Calculated properties

Task: estimate the LAK on r2SCAN geometries result for an In atom (neighbours O at 2.03, 2.04, 2.05 and 2.09 Å; nearest metal Ga at 3.24 Å; 5.73 Å from the defect) at an O vacancy (charge +1; the missing O was bonded to 2 In, 1 Ga and 1 Zn; nearest metals In at 2.0 Å, Zn at 2.2 Å, Ga at 2.3 Å, In at 2.8 Å and Zn at 3.2 Å) in amorphous InGaZnO4 (remark: a learned potential made the glass; it may ionize in a larger cell; this form is never the stable one in HSE06).
Answer: s-orbital spin population in the atom's PAW sphere 0.002 electrons, p-orbital spin population in the atom's PAW sphere 0.000 electrons and n_d↑ − n_d↓ in the atom's PAW sphere 0.000 electrons